Computed values

| compound | symmetry | method | remark | result |
|---|---|---|---|---|
| Pb6Se5 | C2/m, monoclinic | r2SCAN+rVV10 | - | interband ε2 (3 eV) 25; interband ε2 (5 eV) 4.7 |
| Y8P3Te4Se | R-3m, rhombohedral | r2SCAN+rVV10 | - | states at the Fermi level 0.32 per eV per atom |
| ordered Ba0.75Ca0.25I2 | Cm, monoclinic | r2SCAN+rVV10 | - | electrons per atom (filled shells, Ba 5p) 6.0; band centre from the valence band top (filled shells, Ba 5p) -12.22 eV; electrons per atom (filled shells, I 5p) 5.7; band centre from the valence band top (filled shells, I 5p) -1.19 eV |
| C15H12BF4N3O | P-1, triclinic | r2SCAN+rVV10 | - | distance to the next valence band 0.24 eV |
| La2YGaC | P4/mmm, tetragonal | r²SCAN | - | field gradient Vzz (La) -32.1 ×10²¹ V/m²; field gradient's asymmetry (La) 0.12; quadrupole coupling size (La) 160 MHz; highest NQR line (La) 34.2 MHz; field gradient Vzz (Y) -26.3 ×10²¹ V/m²; field gradient's asymmetry (Y) 0.00 |
| HgZnO2 | I-42d | r²SCAN | - | reflectance (450 nm) 16 %; reflectance (550 nm) 16 %; reflectance (633 nm) 17 %; reflectance (650 nm) 17 % |
| La3Nb2P2N4 | I4/mmm, tetragonal | r²SCAN | - | unscreened plasma energy of free electrons 2.40 eV; least unscreened plasma energy over polarisations 0.57 eV; lowest plasmon 0.83 eV; width of clear window above plasmon 0.00 eV; sunlight absorbed by an opaque piece 62 %; daylight through a 10 nm film 32 % |
| KSO3Cl | P-3m1 | r2SCAN + SOC | - | r2SCAN gap with the coupling 4.76 eV |
| GdCr2Si2 | I4/mmm, tetragonal | r²SCAN | - | interband ε2 (0.5 eV) 13; interband ε2 (0.75 eV) 24; interband ε2 (1 eV) 20; interband ε2 (1.25 eV) 16; interband ε2 (1.5 eV) 13; interband ε2 (2 eV) 25 |
| MgIrAl2 | Cmcm, orthorhombic | r²SCAN | metallic, and in good metals electrons carry most of the heat | bulk over shear modulus 2.46; longitudinal sound speed 4.74 km/s; transverse sound speed 2.43 km/s; mean sound speed 2.73 km/s; Debye temperature 316 K; minimum lattice thermal conductivity 0.81 W/(m K) |
| LaCr2Al20 | Fd-3m, cubic | r²SCAN | - | plasma frequency 2.93 eV; rms Fermi velocity 3.69 ×10⁵ m/s; resistivity times mean free path 23.8 ×10⁻¹⁶ Ω m²; spin polarisation of current -11 % |
| C14H13N3O4S2 | P-1, triclinic | r2SCAN+rVV10 | - | electrons per atom (filled shells, C 2p) 2.7; band centre from the valence band top (filled shells, C 2p) -5.48 eV; electrons per atom (filled shells, H 1s) 0.6; band centre from the valence band top (filled shells, H 1s) -6.15 eV; electrons per atom (filled shells, O 2p) 4.7; band centre from the valence band top (filled shells, O 2p) -4.61 eV |
| Rb3VO3Se | P2_1/m, monoclinic | r2SCAN shifted to the HSE06 gap | - | onset of direct absorption at 1 per μm 4.08 eV; calculated onset above band gap 0.08 eV; onset of direct absorption at 10 per μm 4.13 eV; direct absorption at 589 nm 0.00 per μm; efficiency of an ideal solar cell 0.5 μm thick by direct absorption 0.0 % |
| ordered SrPd2As1.5P0.5 | P-4m2, tetragonal | r²SCAN | - | mean Bader charge (Sr) 1.43 e; mean Bader charge (Pd) -0.35 e; mean Bader charge (As) -0.35 e; mean Bader charge (P) -0.43 e |
| Ti2PdPt5 | Pbam | r²SCAN | - | unscreened plasma energy of free electrons 2.47 eV; lowest plasmon 21.96 eV; sunlight absorbed by an opaque piece 39 %; daylight through a 10 nm film 8 %; width of hyperbolic range 0.00 eV; mean interband ε2 from 800 to 2500 nm 30 |
| K2Al2Si3S10 | Fdd2, orthorhombic | r2SCAN+rVV10 | - | field gradient Vzz (K) 0.64 ×10²¹ V/m²; field gradient's asymmetry (K) 0.32; quadrupole coupling size (K) 0.932 MHz; highest NQR line (K) 0.474 MHz; field gradient Vzz (Al) 1.09 ×10²¹ V/m²; field gradient's asymmetry (Al) 0.31 |